Calculated properties

We ran r2SCAN on VWMo2 intermetallic (space group P4/mmm) and found that its interband part of Im ε(ω) at a photon energy of 3 eV is 20 and its interband part of Im ε(ω) at a photon energy of 5 eV is 20.

We ran r2SCAN+rVV10 on IrBi4 intermetallic (space group I41/a) and found that its interband part of Im ε(ω) at a photon energy of 3 eV is 20 and its interband part of Im ε(ω) at a photon energy of 5 eV is 7.5.

We ran r2SCAN on V4Mo3Cr2 intermetallic (space group C2/m) and found that its interband part of Im ε(ω) at a photon energy of 0.5 eV is 91, its interband part of Im ε(ω) at a photon energy of 0.75 eV is 64, its interband part of Im ε(ω) at a photon energy of 1 eV is 44, its interband part of Im ε(ω) at a photon energy of 1.25 eV is 37, its interband part of Im ε(ω) at a photon energy of 1.5 eV is 33 and its interband part of Im ε(ω) at a photon energy of 2 eV is 31.

When ScMgIr4Ga2 intermetallic (space group P4/mmm) is calculated with r2SCAN, the interband part of Im ε(ω) at a photon energy of 3 eV is 10 and the interband part of Im ε(ω) at a photon energy of 5 eV is 11.

When ZrAl2Si (zirconium aluminum silicide) (space group I4/mmm) is calculated with r2SCAN, the interband part of Im ε(ω) at a photon energy of 0.5 eV is 6.2, the interband part of Im ε(ω) at a photon energy of 0.75 eV is 11, the interband part of Im ε(ω) at a photon energy of 1 eV is 53, the interband part of Im ε(ω) at a photon energy of 1.25 eV is 30, the interband part of Im ε(ω) at a photon energy of 1.5 eV is 21 and the interband part of Im ε(ω) at a photon energy of 2 eV is 26.

We ran r2SCAN on Pd2As (palladium arsenide) (space group Cmc21) and found that its interband part of Im ε(ω) at a photon energy of 3 eV is 11 and its interband part of Im ε(ω) at a photon energy of 5 eV is 6.7.

When SrY4S5 (space group C2/m) is calculated with r2SCAN, the interband part of Im ε(ω) at a photon energy of 0.5 eV is 61, the interband part of Im ε(ω) at a photon energy of 0.75 eV is 45, the interband part of Im ε(ω) at a photon energy of 1 eV is 20, the interband part of Im ε(ω) at a photon energy of 1.25 eV is 8.3, the interband part of Im ε(ω) at a photon energy of 1.5 eV is 4.6 and the interband part of Im ε(ω) at a photon energy of 2 eV is 1.9.

When Ba2TaO4 (barium tantalum oxide) (space group I4/mmm) is calculated with r2SCAN, the interband part of Im ε(ω) at a photon energy of 3 eV is 0.48 and the interband part of Im ε(ω) at a photon energy of 5 eV is 1.4.